DFT results

Mg4SnGeO8 (F-43m) by LDA (remark: doubtful: it includes the strain energy of another functional's geometry) -> ΔEf -2.7 eV/atom
NbCoP (P-62m) by r2SCAN -> ΔEf -0.8 eV/atom